- LaBiSe3 (space group Cmcm): r2SCAN+rVV10 mass density 6.85 g/cm3, energy above the convex hull of competing phases 28 meV/atom, atomisation energy per atom 4.35 eV atom⁻¹
- delafossite CuInO2 (space group R-3m): r²SCAN mass density 6.39 g/cm3, energy above the convex hull of competing phases 21 meV/atom, atomisation energy per atom 4.31 eV atom⁻¹
- La6CoSn2 (space group Amm2): r²SCAN mass density 6.65 g/cm3, energy above the convex hull of competing phases 42 meV/atom, atomisation energy per atom 4.36 eV atom⁻¹, N(E_F) 0.85 per eV per atom
- GdTaB4 (space group P6/mmm): r²SCAN mass density 10.09 g/cm3, energy above the convex hull of competing phases -29 meV/atom, atomisation energy per atom 6.84 eV atom⁻¹, N(E_F) 0.13 per eV per atom
- SrZr2O5 (space group Cmcm): r²SCAN mass density 5.00 g/cm3, energy above the convex hull of competing phases 46 meV/atom, atomisation energy per atom 7.03 eV atom⁻¹
- SrCdZn2S4 (space group I-42m): r²SCAN mass density 3.89 g/cm3, energy above the convex hull of competing phases 163 meV/atom, atomisation energy per atom 3.34 eV atom⁻¹
- HfZr4C5 (space group R-3m): r²SCAN mass density 7.73 g/cm3, energy above the convex hull of competing phases 2 meV/atom, atomisation energy per atom 7.74 eV atom⁻¹, N(E_F) 0.13 per eV per atom
- Zr3InH2 (space group Ama2): r²SCAN mass density 6.73 g/cm3, energy above the convex hull of competing phases 55 meV/atom, atomisation energy per atom 4.47 eV atom⁻¹, N(E_F) 0.71 per eV per atom